With HSE06 ΔSCF on r²SCAN+rVV10 geometries, we obtain for a surface O atom (bonded to 2 Ta, and to Ta of the adsorbate; 1.9 Å below the adsorbate-free surface's top heavy atom) beside the adsorbed product of the step O-H* + O-Ta(NMe2)4* → (O)2Ta(NMe2)3* + HNMe2 (earlier: Ta(NMe2)5 binds at O-H and loses NMe2 as HNMe2) on am-Ta2O5 with a surface OH concentration of 4.7 per nm² (θ = 0.79 nm⁻²) (remark: its lab check passed, but had no case like this; one small patch, and a learned potential made the glass; the surface is metastable, as it has a lower form; the product may have lower forms) a BE(O 1s) relative to E_vac of the surface prior to adsorption (single-line experimental calibration) of 535.78 eV and an O 1s binding energy shift relative to the substrate peak of 0.46 eV.
With PBEsol ΔSCF on r²SCAN+rVV10 geometries, we obtain for a surface O atom (bonded to Si, and to Ti of the adsorbate; level with the adsorbate-free surface's top heavy atom) beside the adsorbed product of the step O-H* + Ti(NMe2)4 → O-Ti(NMe2)3* + HNMe2 on 4H-SiC(0001), with one OH on each top Si atom (coverage 1.02 per nm²) (remark: its lab check passed, but had no case like this; an idealized termination; the product may have lower forms) a BE(O 1s) relative to E_vac of the surface prior to adsorption (single-line experimental calibration) of 535.10 eV.
With RPBE ΔSCF on r²SCAN+rVV10 geometries, we obtain for an O atom (in Cl4MoO; bonded to Mo, and to Ta of the surface) of reacted MoOCl4 (split into Cl4Mo (on N and Ta) and O (on Ta)) on structurally distorted (100)-oriented cubic TaN with a bare surface (θ = 0.65 nm⁻²) (remark: its lab check passed, but had no case like this; the thin slab distorts; the surface is metastable, as it has a lower form; the slab is probably too thin, so it may be 0.4 eV off; other products may be lower) a BE(O 1s) relative to the Fermi edge with single-line experimental calibration of 530.24 eV.
With HSE06 ΔSCF on r²SCAN+rVV10 geometries, we obtain for a surface O atom (bonded to H and 2 Al, and to Al of the adsorbate; 0.1 Å above the adsorbate-free surface's top heavy atom) beside the adsorbed product of the step O-H* + O-AlEt2* → (O)2AlEt* + C2H6 (earlier: AlEt3 monomer binds at O-H and loses Et as C2H6) on hydroxylated α-Al2O3(0001), with 15.3 bridging OH per nm² (coverage 0.73 per nm²) (remark: its lab check passed, but had no case like this; the product may have lower forms) a BE(O 1s) relative to E_vac of the surface prior to adsorption (single-line experimental calibration) of 537.13 eV and an O 1s binding energy shift relative to the substrate peak of 2.97 eV.
With RPBE ΔSCF on r²SCAN+rVV10 geometries, we obtain for an O atom (bonded to C, and to Pt of the surface; accepting an H bond from O) of intact adsorbed hexafluoroacetylacetone (enol) on pristine platinum (111) substrate (θ = 0.94 nm⁻²) (remark: its lab check passed, but had no case like this) a BE(O 1s) relative to the Fermi edge with single-line experimental calibration of 530.26 eV.
Calculations on a surface O atom (bonded to Si, and to In of the adsorbate; level with the adsorbate-free surface's top heavy atom) beside the adsorbed product of the step O-H* + InMe3 → O-InMe2* + CH4 on Si0.5Ge0.5(100) with every Si–Ge dimer saturated by OH (on Si) and H (on Ge), adjacent dimers in a row oppositely oriented (θ = 0.82 nm⁻²) with r²SCAN ΔSCF on r²SCAN+rVV10 geometries (remark: its lab check passed, but had no case like this; one random arrangement of the alloy; the product may have lower forms) yield a BE(O 1s) relative to E_vac of the surface prior to adsorption (single-line experimental calibration) of 534.29 eV.
With r²SCAN ΔSCF on r²SCAN+rVV10 geometries, we obtain for an O atom (in O2Ru; bonded to Ru, and to Si of the surface) of reacted RuO4 (split into ClO2Ru (with Cl from the slab, on Si) and 2 × O (on Si)) on Cl-terminated Si(111) (one Cl per top-layer Si atom) (θ = 0.87 nm⁻²) (remark: its lab check passed, but had no case like this; other products may be lower; less sure, as electrons probably drifted into a level that the hole pulls down) a BE(O 1s) relative to E_vac of the surface prior to adsorption (single-line experimental calibration) of 536.60 eV.
Calculations on an O atom (bonded to 1 Si at 1.60 Å and 1 La at 2.20 Å with an angle of 137°; bonded to the added La; 4.5 Å into the amorphous SiO2 from the electrode's outer plane) at La on Si's site (3.0 Å into the amorphous SiO2 from the electrode's outer plane) in a stack of metal-insulator-metal stack (amorphous SiO2, W(110) electrodes, O excess of 1.8 atoms/nm²) with PBEsol ΔSCF on r²SCAN geometries (remark: atoms' shifts narrowly missed their lab check; one small model of the interface; the stack has a lower, rebuilt form; includes a wider rearrangement of the stack; atoms move off their sites; the oxide's binding energies are probably too high) yield an O 1s XPS peak position in binding energy (E_F = 0, calibrated to one measured peak) of 530.81 eV.
With HSE06 ΔSCF on r²SCAN+rVV10 geometries, we obtain for a surface O atom (bonded to 3 Hf, and to W of the adsorbate; 0.8 Å below the adsorbate-free surface's top heavy atom) beside the adsorbed product of the step WF6 → WF5* + F* on bare monoclinic-phase HfO2 (-111) substrate (θ = 0.76 nm⁻²) (remark: its lab check passed, but had no case like this; the product may have lower forms) a BE(O 1s) relative to E_vac of the surface prior to adsorption (single-line experimental calibration) of 536.66 eV and an O 1s binding energy shift relative to the substrate peak of 1.18 eV.
With r²SCAN ΔSCF on r²SCAN+rVV10 geometries, we obtain for an O atom (in HOZn; bonded to H and Zn; accepting an H bond from O) of the adsorbed product of the step O-ZnEt* + H2O → O-Zn(OH)* + C2H6 (earlier: ZnEt2 binds at O-H and loses Et as C2H6) on hydroxylated rutile SnO2(110), with 4.7 terminal OH and 4.7 bridging OH per nm² (coverage 0.78 per nm²) (remark: its lab check passed, but had no case like this; the product may have lower forms) a BE(O 1s) relative to E_vac of the surface prior to adsorption (single-line experimental calibration) of 536.28 eV, an O 1s binding energy shift relative to the substrate peak of 0.28 eV, a ΔBE_initial(O 1s) vs. substrate peak of -1.20 eV and an O 1s core-level shift from the substrate line (final-state part only) of 1.48 eV.
Calculations on a surface O atom (bonded to H and 2 Ti; level with the adsorbate-free surface's top heavy atom) beside the adsorbed product of the step MeOH → OMe* + H* (MeOH dissociates at a bond to H) on clean (110) face of TiO2 in the rutile structure (θ = 0.87 nm⁻²) with r²SCAN ΔSCF on r²SCAN+rVV10 geometries (remark: the product may have lower forms) yield a BE(O 1s) relative to E_vac of the surface prior to adsorption (single-line experimental calibration) of 537.27 eV, an O 1s binding energy shift relative to the substrate peak of 1.21 eV, a ΔBE_initial(O 1s) vs. substrate peak of -0.03 eV and an O 1s core-level shift from the substrate line (final-state part only) of 1.24 eV.
With r²SCAN ΔSCF on r²SCAN+rVV10 geometries, we obtain for an O atom (in CO2; bonded to C, and to Al of the surface) of reacted CO2 (turned into CH2NO2 (with NH2 from the slab, on Al)) on AlN(0001) slab with a mixed top termination of 75% Al–NH2 and 25% Al–NH3 (θ = 1.00 nm⁻²) (remark: its lab check passed, but had no case like this; the slab has an unscreened polarization field; the slab's own field lowers the top's lines by roughly 0.55 eV against the substrate's; other products may be lower) a BE(O 1s) relative to E_vac of the surface prior to adsorption (single-line experimental calibration) of 536.14 eV.
Calculations on a surface O atom (bonded to H and Zr; accepting an H bond from O; 0.4 Å above the adsorbate-free surface's top heavy atom) beside intact adsorbed H2O2 on hydroxylated (-111) surface of monoclinic ZrO2 with 4.5 bridging OH groups per nm² (θ = 0.75 nm⁻²) with r²SCAN ΔSCF on r²SCAN+rVV10 geometries (remark: its lab check passed, but had no case like this; at best metastable, as a reacted form is lower; a bond of the surface opens) yield a BE(O 1s) relative to E_vac of the surface prior to adsorption (single-line experimental calibration) of 535.98 eV, an O 1s binding energy shift relative to the substrate peak of 1.32 eV, a ΔBE_initial(O 1s) vs. substrate peak of 0.10 eV and an O 1s core-level shift from the substrate line (final-state part only) of 1.22 eV.
With PBEsol ΔSCF on r²SCAN+rVV10 geometries, we obtain for an O atom (bonded to C, and to Si of the surface) of intact adsorbed Cr(CO)6 on pristine (010) facet of Pnma NiSi (smallest lattice constant b) (θ = 0.89 nm⁻²) (remark: its lab check passed, but had no case like this; the thin slab distorts; the surface is metastable, as it has a lower form; at best metastable, as a reacted form is lower) a BE(O 1s) relative to the Fermi edge with single-line experimental calibration of 531.46 eV.
With HSE06 ΔSCF on r²SCAN+rVV10 geometries, we obtain for an O atom (bonded to H and C, and to Ga of the surface) of intact adsorbed MeOH on clean GaN(10-10) (θ = 1.01 nm⁻²) (remark: its lab check passed, but had no case like this; at best metastable, as a reacted form is lower) a BE(O 1s) relative to E_vac of the surface prior to adsorption (single-line experimental calibration) of 539.48 eV.
With PBEsol ΔSCF on r²SCAN geometries, we obtain for an added O atom (bonded to 1 Al at 1.82 Å and 2 Hf at 2.00 to 2.13 Å; 1.8 Å into the amorphous HfO2 from the electrode's outer plane) at interstitial O (1.8 Å into the amorphous HfO2 from the electrode's outer plane) in a stack of amorphous HfO2 capacitor with Ti3AlC(001) electrodes (remark: atoms' shifts narrowly missed their lab check; one small model of the interface; the stack's own moments are left out; the oxide's binding energies are probably too high) an O 1s XPS peak position in binding energy (E_F = 0, calibrated to one measured peak) of 531.06 eV.
Calculations on an O atom (bonded to C and Al; accepting an H bond from N) of intact adsorbed AlMe2(OiPr) on (111)-oriented TiN with one NH on every N site of the next growth layer (θ = 1.08 nm⁻²) with r²SCAN ΔSCF on r²SCAN+rVV10 geometries (remark: its lab check passed, but had no case like this; an idealized termination; the hole is probably overscreened in this small cell) yield a BE(O 1s) relative to the Fermi edge with single-line experimental calibration of 531.32 eV.
Calculations on an O atom (in C2H6GaO3; bonded to C and O) of the adsorbed product of the step O-GaMe2* + O3 → O-GaMe(OOOMe)* (earlier: GaMe3 binds at O-H and loses Me as CH4) on hydroxylated α-cristobalite SiO2(101) (single silanols, 4.9 OH/nm²) (θ = 0.61 nm⁻²) with r²SCAN ΔSCF on r²SCAN+rVV10 geometries (remark: its lab check passed, but had no case like this; the product may have lower forms) yield a BE(O 1s) relative to E_vac of the surface prior to adsorption (single-line experimental calibration) of 538.99 eV, an O 1s binding energy shift relative to the substrate peak of 1.01 eV, a ΔBE_initial(O 1s) vs. substrate peak of 1.30 eV and an O 1s core-level shift from the substrate line (final-state part only) of -0.29 eV.
With HSE06 ΔSCF on r²SCAN+rVV10 geometries, we obtain for a surface O atom (bonded to Zn, and to Sn of the adsorbate; 0.6 Å above the adsorbate-free surface's top heavy atom) beside the adsorbed product of the step O-SnCl3* + H2O → O-SnCl2(OH)* + HCl (earlier: SnCl4 binds at O-H and loses Cl as HCl) on hydroxylated wurtzite ZnO(0001) surface with 5.6 OH per nm² in bridge sites (θ = 0.92 nm⁻²) (remark: its lab check passed, but had no case like this; the slab has an unscreened polarization field; the slab's own field lowers the top's lines by roughly 0.2 eV against the substrate's; the product may have lower forms) a BE(O 1s) relative to E_vac of the surface prior to adsorption (single-line experimental calibration) of 532.46 eV and an O 1s binding energy shift relative to the substrate peak of -0.66 eV.
With r²SCAN ΔSCF on r²SCAN+rVV10 geometries, we obtain for an O atom (bonded to C and Si, and to Ru of the surface; one of 2 alike) of intact adsorbed (3-aminopropyl)triethoxysilane on Ru(0001), with a quarter layer of O in hcp hollows (2×2) (coverage 0.57 per nm²) (remark: its lab check passed, but had no case like this) a BE(O 1s) relative to the Fermi edge with single-line experimental calibration of 532.33 eV.
With LAK ΔSCF on r²SCAN geometries, we obtain for an O atom (bonded to 2 Zr at 1.99 to 2.15 Å and 1 Ti at 2.09 Å; 3.0 Å from the defect's centre; 1.9 Å into the orthorhombic Hf0.5Zr0.5O2 from the electrode's outer plane that the polarization points towards) at interstitial H (1.8 Å into the orthorhombic Hf0.5Zr0.5O2 from the electrode's outer plane that the polarization points towards) in a stack of orthorhombic Hf0.5Zr0.5O2 slab between the (111) surfaces of two TiN electrodes (remark: atoms' shifts narrowly missed their lab check; one small model of the interface; the stack's own moments are left out; the oxide's binding energies are probably too high) an O 1s XPS peak position in binding energy (E_F = 0, calibrated to one measured peak) of 530.48 eV.
With PBEsol ΔSCF on r²SCAN+rVV10 geometries, we obtain for an O atom (bonded to 3 Ga of the surface) of reacted N2O (split into N2 (with no bond to the surface) and O (on Ga)) on clean GaAs(110) (θ = 0.74 nm⁻²) (remark: its lab check passed, but had no case like this; other products may be lower) a BE(O 1s) relative to E_vac of the surface prior to adsorption (single-line experimental calibration) of 535.17 eV.
Calculations on an O atom (in CH3O; bonded to C, and to In of the surface) of the adsorbed product of the step MeOH → OMe* + H* (MeOH dissociates at a bond to H) on clean InP(110) (θ = 0.68 nm⁻²) with PBEsol ΔSCF on r²SCAN+rVV10 geometries (remark: its lab check passed, but had no case like this; the product may have lower forms) yield a BE(O 1s) relative to E_vac of the surface prior to adsorption (single-line experimental calibration) of 534.70 eV.
Calculations on a surface O atom (bonded to Ge, and to Mg of the adsorbate; level with the adsorbate-free surface's top heavy atom) beside the adsorbed product of the step O-H* + MgCp2 → O-Mg(C5H5)* + CpH on (2×1)-reconstructed Ge(100) surface with one Ge–OH and one Ge–H per dimer, all Ge–OH on the same side of the row (θ = 0.78 nm⁻²) with r²SCAN ΔSCF on r²SCAN+rVV10 geometries (remark: its lab check passed, but had no case like this; the product may have lower forms) yield a BE(O 1s) relative to E_vac of the surface prior to adsorption (single-line experimental calibration) of 533.79 eV.